Calculated properties

Tl2TeSeO6F2 [Pm, No. 6]; DFT (PBEsol) (remark: doubtful: the cell and its end members may not have kept one structure); formation energy referenced to the P21/m phases of TlSeO3F and TlTeO3F -0.590 meV atom⁻¹